Simulation summary

Pm-3m LuPd(110) on Pn-3m Ag2O(110) / r2SCAN+rVV10 (remark: this method failed a lab check: work of separation) / work of separation per unit area 4.76 J m⁻²
P-6m2 MoC(11-20) on I-42m Ag2ZnSnS4(103) / r2SCAN+rVV10 / minimum interfacial distance 1.76 Å / interface dipole barrier -1.41 eV
film of cubic aluminum arsenide (110) on tetragonal zinc germanium arsenide (110), coincidence cell 4 / r2SCAN+rVV10 with dielectric-dependent hybrid r2SCAN band edges (remark: this method missed its lab check) / valence band step from the substrate to the film -0.72 eV / conduction band step from the substrate to the film 0.54 eV
NbTi on amorphous HfSiO4 / DFT-r2SCAN (remark: a learned potential made the glass; this method failed a lab check: effective work function on HfO₂) / effective workfunction Φ_eff 4.019 eV
amorphous Si0.9Ba0.1O1.9 on GaN / r2SCAN with hybrid band edges (remark: a learned potential made the glass) / valence-edge offset (barrier for holes) 1.448 eV
cubic hafnium nitride (100) covered by tetragonal dizirconium silicide (001) / r2SCAN+rVV10 / work of separation per unit area 3.39 J m⁻² / minimum interfacial distance 2.33 Å / Φ(film) − Φ(substrate) 2.04 eV
Cd0.4375Mg0.5625Se/CdS0.9375Te0.0625 heterojunction, pseudomorphic on InP(001) / HSE06 + spin-orbit coupling / conduction band step from the first layer to the second layer -0.557 eV / valence band step from the second layer to the first layer -0.104 eV / calculated energy gap of the first layer 2.450 eV / calculated energy gap of the second layer 1.790 eV
1T-PtTe2(0001)/rhombohedral aluminum fluoride (01-12) interface / r2SCAN+rVV10 with HSE06 band edges (remark: this method failed a lab check: a barrier's change between two metals on one substrate) / n-type barrier height 2.00 eV / p-type barrier height 8.74 eV
Pt2Ga3/InGaAs2(001) Schottky contact / DFT-r2SCAN / interfacial energy γ 0.92 J m⁻²
rhombohedral RbTbSe2(0001) covered by hexagonal tungsten diselenide (0001) / r2SCAN+rVV10 / work of separation per unit area 0.25 J m⁻² / minimum interfacial distance 3.47 Å / interface dipole barrier 2.16 eV
diyttrium carbide/zinc sulfide (001) Schottky contact / DFT-r2SCAN / interfacial energy γ -1.41 J m⁻²
trigonal lanthanum oxide (0001) covered by cubic ruthenium monosilicide (100) / r2SCAN+rVV10 / work of separation per unit area 1.63 J m⁻² / minimum interfacial distance 1.72 Å / interface dipole barrier 1.38 eV
hexagonal lanthanum fluoride selenide (10-12) covered by hexagonal NdGa2(10-11) / r2SCAN+rVV10 (remark: this method failed a lab check: work of separation) / work of separation per unit area 1.12 J m⁻²
film of cubic zirconia(110) on cubic indium oxide (110) / r2SCAN+rVV10 with HSE06 band edges / valence band step from the substrate to the film 0.34 eV / conduction band step from the substrate to the film 2.73 eV
P-3m1 Ta2C(0001) on Immm K2PtS2(011) / r2SCAN+rVV10 (remark: this method failed a lab check: work of separation) / work of separation per unit area 1.41 J m⁻²
dinickel boride/zinc oxide (0001) Schottky contact / r2SCAN with HSE06 band edges (remark: this method failed its lab check) / n-type barrier height -1.17 eV / p-type barrier height 3.67 eV
monolayer zirconium nitride chloride supported on aluminum(111) / r2SCAN+rVV10 / W_ad (unrelaxed) 0.283 J m⁻² / interlayer distance 3.535 Å / work function Φ of the contact 4.169 eV / sheet-induced vacuum level shift 0.576 eV
orthorhombic AlO2H(100) covered by tetragonal lanthanum copper oxysulfide (001) / r2SCAN+rVV10 / work of separation per unit area 0.60 J m⁻² / minimum interfacial distance 2.14 Å / interface dipole barrier 0.96 eV
P63/mmc C(0001) on P21/c BaO2H2(001) / r2SCAN+rVV10 with HSE06 band edges (remark: this method failed a lab check: a barrier's change between two metals on one substrate) / n-type barrier height 5.09 eV / p-type barrier height 1.39 eV
Fm-3m PbSe(100) on Fm-3m Ar(111) / r2SCAN+rVV10 / work of separation per unit area 0.16 J m⁻² / minimum interfacial distance 3.95 Å / interface dipole barrier 0.15 eV
amorphous Si0.6Hf0.4O2 on 4H-SiC / dielectric-dependent PBE0 (remark: a learned potential made the glass) / calculated insulator bandgap E_g 7.980 eV
NbIr/germanium(110) Schottky contact / r2SCAN with HSE06 band edges (remark: this method failed its lab check) / n-type barrier height 0.57 eV / p-type barrier height 0.09 eV
titanium dioxide (100) [P42/mnm] covered by hexagonal copper aluminum oxide (10-10) / r2SCAN+rVV10 / work of separation per unit area 1.52 J m⁻² / minimum interfacial distance 1.81 Å / interface dipole barrier -0.95 eV
InIr/amorphous hafnium oxide gate stack / r2SCAN with HSE06 band edges (remark: a learned potential made the glass; doubtful) / p-type barrier height 3.874 eV
tin substituted for germanium or silicon at the interface of Si0.75Ge0.25 grown on Si(110), 0.6 x 10^14 cm^-2 / DFT-r2SCAN (remark: the alloy is an ordered stand-in) / E(impurity at interface) − E(impurity in bulk Si) -0.02 eV / segregation energy E_seg from the Si0.75Ge0.25 interior -0.02 eV / shift in band alignment of Si0.75Ge0.25 with respect to silicon 0.00 eV
rhombohedral yttrium oxyfluoride (0001) covered by monoclinic yttrium oxyorthogermanate (20-1) / r2SCAN+rVV10 / work of separation per unit area 1.08 J m⁻² / minimum interfacial distance 2.23 Å / interface dipole barrier 0.03 eV
tetragonal copper gallium telluride (110) covered by cubic indium arsenide (110) / r2SCAN+rVV10 / work of separation per unit interface area 1.17 J m⁻² / minimum distance across the interface 2.34 Å / interface dipole potential step -0.08 eV
hexagonal La10Si8O3(10-10)/monoclinic SrGa4O7(100) interface / r2SCAN+rVV10 with HSE06 band edges (remark: this method failed a lab check: a barrier's change between two metals on one substrate) / n-type barrier height 0.56 eV / p-type barrier height 3.81 eV
film of orthorhombic strontium bismuth tantalate (100) on cubic strontium titanate (100) / r2SCAN+rVV10 with HSE06 band edges / valence band step from the substrate to the film -0.12 eV / conduction band step from the substrate to the film 0.28 eV
film of tetragonal copper indium diselenide (110) on cubic germanium(110) / r2SCAN+rVV10 with dielectric-dependent hybrid r2SCAN band edges / valence band step from the substrate to the film -0.77 eV [experiment: the interface of Ge with CuInSe2: valence band offset = 0.48 eV (Ge's edge is the higher, amorphous Ge on fractured CuInSe2, photoemission)]
Ga-doped NiSi(010)/Si(001) interface (Ga on Si site), 1.69 x 10^14 cm^-2 / DFT-r2SCAN (remark: an idealized interface; this method failed its lab check) / n-type SBH 0.54 eV / Schottky barrier height to p-type material, φ_Bp 0.24 eV
monoclinic yttrium oxyorthogermanate (20-1) covered by orthorhombic BaPd(010) / r2SCAN+rVV10 (remark: this method failed a lab check: work of separation) / work of separation per unit area 0.66 J m⁻²